Calculated properties

The etch step (*NH)3SiF + HF(g) + HF(g) → (*NH)2SiF2 + *NH2 + HF(g) (HF breaking the Si-N back bond, with a second HF as the proton's relay; NH in place of three of the site's O neighbours) on α-cristobalite SiO2(101) with 4.9 single silanols per nm² (1.63 nm² cell) was studied in r2SCAN+rVV10 (remark: a proton is already shared or passed in the adsorbed state), where its zero-point energy correction to the co-adsorption energy of the reactant pair before reaction equals 0.17 eV.